Simulation summary

Task: estimate the RPBE//rev-vdW-DF2 result for the reaction Al(C2H5)(Cp)* → Al(C2H5)* + (Cp)* on Al/Cu-terminated θ-CuAl2(101).
Answer: forward barrier E_a,fwd, referenced to the adsorbed reactant 0.14 eV

Task: estimate the harmonic transition-state theory on rev-vdW-DF2 result for the conversion of surface-bound HCOOH to surface-bound HCOO and one H adatom on Mo(321) with acac preadsorbed at an areal density of 1.8 nm⁻² (1.67 nm² cell, acac: acetylacetonate) (remark: this method missed its lab check on clean surfaces' barriers; the layer has a lower arrangement that the search missed; any barrier to entering the layer is left out).
Answer: log10 of the reactive sticking probability at 300 °C, assuming no blocking by the layer 0.0

Task: estimate the RPBE on rescaled r2SCAN geometries result for H bound to the Si vacancy in tungsten silicide in I4/mmm, no. 139 (H coordinated by 1 W and 4 Si) (remark: not checked against measurements).
Answer: ZPE-uncorrected E_bind(H_i–vacancy) with attraction taken as positive 1.59 eV and vacancy trap binding energy for the hydrogen interstitial (attraction positive, r2SCAN ZPVE included) 1.65 eV

Q: What does r2SCAN ΔSCF on r2SCAN+rVV10 geometries give for a C atom (bonded to 3 H and N; one of 3 alike) of intact adsorbed NMe3 on bare (-111) surface of monoclinic HfO2 (surface concentration Γ = 0.76 nm⁻²) (remark: its lab check passed, but had no case like this)?
A: The C 1s core-level binding energy (CLBE, from the surface's pre-adsorption vacuum level, aligned to one measured peak) is 291.26 eV.

Task: estimate the DD-r2SCAN result for the As-vacancy pair (As_B–V_B) in cubic boron monoarsenide in F-43m, no. 216 (lowest-energy structure taken separately for each charge) (remark: not checked against measurements).
Answer: lowest eigenvalue of the elastic dipole tensor in charge state 0 (positive for lattice expansion) 5.9 eV, middle principal value of the elastic dipole tensor P_ij at q = 0 (positive = expands the crystal) 11.1 eV and largest eigenvalue of the defect force-dipole tensor at charge 0 (positive when the defect expands the lattice) 18.5 eV

Task: estimate the RPBE//r2SCAN+rVV10 result for the reaction O(surface) + F2(g) → 2 F(surface) + 1/2 O2(g) on initially bare rutile SnO2(110), after replacing 2.3 O per nm² by 2 F each (1.29 nm² cell) (remark: not checked against measurements; sensitive to the slab's thickness).
Answer: coverage-averaged reaction energy, 0 → this coverage -4.50 eV

Q: What does r2SCAN give for interstitial H in ZnTe in F-43m (charge +1, C3v symmetry, atom: the defect's H, with 1 Te and 1 Zn as neighbours)?
A: The maximum eigenvalue of the atom's 3×3 on-site Hessian block (all other atoms frozen) is 13.9 eV/Å², the self-force constant along the middle principal axis with the rest of the lattice frozen is 0.36 eV/Å², the on-site force constant along the softest direction (all other atoms fixed) is 0.36 eV/Å² and the decrease in harmonic zero-point energy on replacing hydrogen with deuterium is 46 meV.

Task: estimate the transition-state theory with Eckart tunneling on PBE0-D3(BJ)//ωB97X-D3(BJ) result for the gas-phase proton-transfer reaction MoBr4 + HCOOH → Mo(HCOO)Br3 + HBr (remark: the same calculation in ωB97M-V missed its lab check on rates).
Answer: log₁₀ of the rate coefficient in cm³ molecule⁻¹ s⁻¹ at 100 °C in the high-pressure limit -19.6, log₁₀ of the rate coefficient in cm³ molecule⁻¹ s⁻¹ at 200 °C in the high-pressure limit -18.3, log₁₀ of the rate coefficient in cm³ molecule⁻¹ s⁻¹ at 300 °C in the high-pressure limit -17.4 and log₁₀ of the rate coefficient in cm³ molecule⁻¹ s⁻¹ at 400 °C in the high-pressure limit -16.7

Q: What does DD-RSH-CAM give for Zr on the Al site (Zr_Al) in ordered In0.5Al0.5P in P-4m2, no. 115 (remark: this method missed its lab check)?
A: The most positive stable charge state is 1 e and the lowest charge state that is stable is -1 e.

Task: estimate the PBEsol result for InAs in F-43m (in uniaxial strain normal to (111), lateral lattice held).
Answer: Cauchy stress at 16.1% tensile strain 9.87 GPa, Cauchy stress at 18% tensile strain 9.73 GPa and Cauchy stress at 21% tensile strain 8.65 GPa

Q: What does HSE06 on r2SCAN geometries give for an O atom (bonded to 1 In and 2 Ga; 3.84 Å from the defect) at interstitial H (charge -1; as a hydroxyl; nearest metals Ga at 2.4 Å, Ga at 2.7 Å, In at 2.7 Å, Ga at 2.8 Å and In at 3.2 Å) in amorphous indium gallium oxide with an atomic In:Ga ratio of 1:5 (remark: such values missed their lab check; a learned potential made the glass; it may ionize in a larger cell; metals trap two of the electrons, and in HSE06 such forms are almost never as stable as charge +1)?
A: The C_Q(¹⁷O) is 4.73 MHz.

Task: estimate the HSE06 result for Al on Si's site near the interface of pseudomorphic Si0.75Ge0.25 on Si(001) (2.0 Å into the Si from interface 1, at a site bonded to 4 Si, Fermi level at the VBM of Si0.75Ge0.25, against fcc Al and Si) (remark: one site in one model; a hybrid's energy for a metal is a doubtful reference; not checked against measurements).
Answer: E_f (q = -1) 1.07 eV

Task: estimate the r2SCAN+rVV10 result for the band of the rock of CH3 bonded to N (the 2nd highest in wavenumber of 3 such; one mode per cell) at the reacting site after the step N-Hf(NH2)(NMe2)2* + NH3 → N-Hf(NH2)2(NMe2)* + HNMe2 (earlier: Hf(NMe2)4 binds at N-H and loses NMe2 as HNMe2, then NH3 replaces the grafted group's NMe2 with NH2, releasing HNMe2) on β-Si3N4(0001) functionalized with NH2 at 6.0/nm² and NH at 6.0/nm² (1.5 nm² supercell) (remark: not checked against measurements; the product may have lower forms).
Answer: IR intensity per cell with the field normal to the surface 2.0 km/mol

Q: What does optB88-vdW//rev-vdW-DF2 give for the reaction Hf(N(CH3)2)3(NH3)(Cp)* → Hf(N(CH3)2)2(NH3)(Cp)* + N(CH3)2* on Hf/N-terminated HfN(100) (remark: this method puts whole depositions too far uphill)?
A: The reaction energy with each species adsorbed separately is -0.58 eV.

Q: What does RPBE-D3//r2SCAN+rVV10 give for CF2 adsorbed on GaN(0001) with 3/4 ML F (three F per four top Ga atoms) (not dissociated, surface concentration 0.95E14 cm-2) (remark: not checked against measurements; the slab has an unscreened polarization field; a bond of the surface opens)?
A: The electronic adsorption energy ΔE_ads, exothermic negative is -1.07 eV.

Task: estimate the RPBE ΔSCF on r2SCAN+rVV10 geometries result for a C atom (in C2H5N; bonded to 3 H and N) of the adsorbed product of the step NMe2* → MeN=CH2* + H* (earlier: NMe2 is adsorbed alone) on bare W(110) surface (surface concentration Γ = 0.88 nm⁻²) (remark: not checked against measurements; the product may have lower forms).
Answer: core-level C 1s binding-energy shift (relative to C bonded to 3 H and N in gaseous HNMe2, after adding the adsorbate-free surface's work function) -1.23 eV

Q: What does RPBE at r2SCAN's lattice give for the Ag-Si pair (Ag_Zn–Si_Zn) in wurtzite zinc monoxide in P63mc, no. 186 (C1-symmetric defect with net charge +1)?
A: The average distance between the defect Si atom and 4 neighboring O atoms is 1.661 Å.

Q: What does HSE06 give for an O vacancy with added N near the interface of amorphous HfO2 on amorphous SiO2 (5.5 Å into the amorphous HfO2 from interface 1) (remark: one site in one model; the passivant doesn't stay bonded at the defect)?
A: The total spin magnetisation in charge state +5 is 0.00 Bohr magnetons, the shortest bond distance from the N atom, to a neighbouring O, charge state +5 is 1.232 Å and the IAO charge of the N atom, charge state +5 is 0.34 e.

Task: estimate the ωB97M-V/C-PCM//B3LYP-D4 result for Si-C bond scission in Si(OH)F2-CH3 (low-k SiCOH cluster model) by aqueous F⁻ in the presence of NH4⁺ (associative mechanism, 3 additional explicit waters, preformed etchant complex at 1 mol/L) (remark: this method missed its lab check).
Answer: Gibbs free energy of the third intermediate (adduct) relative to the separated reactants at 25 °C 52.4 kJ/mol, Gibbs energy of the fourth transition state relative to the separated reactants (Si-C breaks and H transfer, 25 °C) 149.3 kJ/mol and product-complex free energy at 25 °C, referenced to the free reactants -101.6 kJ/mol

Task: estimate the r2SCAN result for wurtzite-structure ZnO with 2.08% cation-site occupancy by tin and 2.08% charge-compensating metal-site vacancies (zero external stress, single Zn46SnO48 SQS cell, concerted ferroelectric switching via layered hexagonal geometry) (remark: not checked against measurements).
Answer: switching barrier E_b 86.8 meV per formula unit, reaction energy of polarization switching, E_final − E_initial, without dopant rearrangement 0.0 meV per formula unit and P_sp (half the switching charge along c) 80.2 μC/cm2

Q: What does HSE06 on r2SCAN geometries give for InGaZnO4 (space group R3m) doped with 3.1×10²¹ cm⁻³ Pb on 25% of the Ga sites (gallium and zinc occupying different crystal layers, neutral dopant superlattice, r2SCAN cell parameters of the undoped host, SOC excluded) (remark: not checked against measurements)?
A: The calculated E_g (undoped host) is 2.996 eV.

Task: estimate the r2SCAN+rVV10 with HSE06 band edges result for interstitial O in 2H-MoTe2 in P63/mmc (with the pure elements as reservoirs) (remark: a lower state may be missing; not checked against measurements).
Answer: formation energy ΔE_f with the Fermi level at the center of the bandgap -0.71 eV and most stable charge state with the Fermi level at midgap 0.00 e

Task: estimate the LAK on r2SCAN geometries result for a Zn atom (bonded to 4 O; 3.25 Å from the defect) at an O vacancy (charge +2; the missing O was bonded to 2 In and 1 Ga; nearest metals In at 1.4 Å, In at 2.5 Å, Zn at 2.9 Å, Ga at 3.0 Å and Zn at 3.3 Å) in amorphous phase of In-Ga-Zn-O with 5:1:3 cation stoichiometry (remark: such values missed their lab check; a learned potential made the glass; includes a lasting rearrangement of the glass).
Answer: QCC C_Q for Zn-67 21.2 MHz

Q: What does r2SCAN+rVV10 give for a short-circuited Ru(0001)/Hf0.5Zr0.5O2(111)/Ru(0001) capacitor with a polar Pca2_1 film (6 cation planes thick, ordered alloy, hcp Ru strained to fit the film, abrupt single-domain model, polarization counted from cubic fluorite, with W in place of the metal of the electrode's first plane at its top interface, polarized away from the top interface, planes counted from the interface that the polarization points away from) (remark: not checked against measurements)?
A: The average Bader charge of the cations in cation plane 1 is 2.50 e, the average Bader charge of the cations in cation plane 2 is 2.67 e, the average Bader charge of the cations in cation plane 3 is 2.67 e, the average Bader charge of the cations in cation plane 4 is 2.67 e, the average Bader charge of the cations in cation plane 5 is 2.67 e and the average Bader charge of the cations in cation plane 6 is 2.51 e.

Q: What does HSE06 give for the Be-O pair (Be_C–O_C) in cubic diamond (carbon) (charge +1, spin 1/2, about Cs symmetry, nucleus: C with 3 C at 1.50 to 1.53 Å and 1 Be at 1.63 Å, 2.71 Å from the atom with the most spin, mean of 2 alike)?
A: The isotropic ¹³C hyperfine coupling constant is 16.9 MHz, the ¹³C anisotropic hyperfine parameter b (A∥ = a + 2b) is 8.37 MHz, the spin-up minus spin-down electron count in the atom's Voronoi cell is 0.062 electrons, the integrated s spin density inside the atomic PAW sphere is 0.004 electrons and the atomic p spin population ρ_p (PAW sphere) is 0.042 electrons.

Task: estimate the LAK on r2SCAN geometries result for an O atom (bonded to 2 In and 2 Zn; 3.74 Å from the defect) at an O vacancy with one H 2.2 Å away (charge -1; as H on metal; the missing O was bonded to 1 Ga and 2 Zn; the metals nearest to the vacant site are Zn at 1.6 Å, Ga at 1.7 Å, Zn at 1.7 Å, Zn at 2.7 Å and Zn at 3.3 Å) in amorphous InGaZnO4 (remark: such values missed their lab check; a learned potential made the glass; it may ionize in a larger cell; metals trap two of the electrons, and in HSE06 such forms are almost never as stable as charge +1).
Answer: C_Q(¹⁷O) -3.05 MHz

Q: What does RPBE on r2SCAN geometries give for Pd diffusion via vacancies in rhodium monosilicide in Pnma, no. 62 (at a Si lattice site with a paired Si vacancy, cell axes ordered b < a < c, rich limits bounded by the pure elements or by spontaneously forming vacancies, no competing compounds included) (remark: the same calculation in r2SCAN missed its lab check; diffusion in real samples may be far faster)?
A: The E_a for diffusion, equilibrium c_v, Rh-rich is 1.41 eV and the E_a for diffusion, equilibrium c_v, Si-rich is 2.99 eV.

Q: What does HSE06 on r2SCAN geometries give for an O atom (bonded to 5 Zn; to 4 Zn without the defect; 3.60 Å from the defect) at interstitial H (charge -1; as a hydroxyl; nearest metals Zn at 2.5 Å, Zn at 2.5 Å, Zn at 2.5 Å, Zn at 2.6 Å and Zn at 3.1 Å) in amorphous indium zinc oxide with an atomic In:Zn ratio of 1:5 (remark: such values missed their lab check; a learned potential made the glass; it may ionize in a larger cell; metals trap two of the electrons, and in HSE06 such forms are almost never as stable as charge +1)?
A: The C_Q(¹⁷O) is 2.56 MHz.

Task: estimate the r2SCAN+rVV10 result for the band of the symmetric Mo-F stretch of F bonded to Mo (one mode per cell) at the reacting site after the step O-H* + O-MoF5* → (O)2MoF4* + HF (earlier: MoF6 binds at O-H and loses F as HF) on hydroxylated α-Al2O3(0001) surface with 15.3 bridging OH groups per nm² (1.4 nm² supercell) (remark: the product may have lower forms; less sure, as it couples to atoms that were held).
Answer: band composition (share of the assigned motion) 61 %

Task: estimate the RPBE result for cadmium(II) telluride in F-43m, no. 216 (tensile loading in the [211] direction, uniaxial stress state) (remark: the same calculation in r2SCAN missed its lab check).
Answer: ideal tensile strength (first maximum of the true stress) 4.21 GPa

Task: estimate the r2SCAN result for tellurium on the phosphorus sublattice at the P-core 30° Shockley partial dislocation in indium monophosphide in F-43m, no. 216 (Burgers vector 1/6⟨112⟩, line along ⟨110⟩, glide plane (111), core structure: glide set, with its core atoms paired along the line, one defect per 16.7 Å of line) (remark: not checked against measurements; includes the potential of a charged line, which depends on the cell).
Answer: (+1/-1) transition level above the bulk valence band maximum for the defect at the dislocation core 0.58 eV

Task: estimate the DD-PBE0 on HSE06 geometries result for the Li-Zr pair (Li_Ga–Zr_Ga) in beta-gallium sesquioxide in C2/m, no. 12 (charge 0, spin 1/2, on the Ga site with 4 O at a mean 1.84 Å and the Ga site with 6 O at a mean 2.00 Å, about C1 symmetry, nucleus: Zr with 6 O at 1.92 to 2.29 Å, part of the defect, 4.48 Å from the atom with the most spin) (remark: the isotropic part is numerically unsure by about 3 MHz; the isotropic part lacks core polarization).
Answer: isotropic hyperfine parameter a for zirconium-91 -0.49 MHz